Simulation summary

crystal  theory  result
Zr in place of one W atom 3.1 Å below the Si-terminated tetragonal WSi2(112) surface  rev-vdW-DF2  Δz of Zr from the topmost clean-surface atoms (positive outward) -2.94 Å; Zr displacement from the ideal lattice site 0.20 Å; nearest-neighbor Zr–Si distance 2.69 Å; nearest-neighbor Zr–W distance 3.09 Å; atoms-in-molecules (AIM) charge of zirconium 1.20 e; largest shift in a host atom's position 0.75 Å
Zr substituting for one Ta atom at a depth of 2.2 Å in Ta(110)  rev-vdW-DF2  Δz of Zr from the topmost clean-surface atoms (positive outward) -2.22 Å; Zr displacement from the ideal lattice site 0.02 Å; nearest-neighbor Zr–Ta distance 2.85 Å; atoms-in-molecules (AIM) charge of zirconium 0.85 e; largest shift in a host atom's position 0.09 Å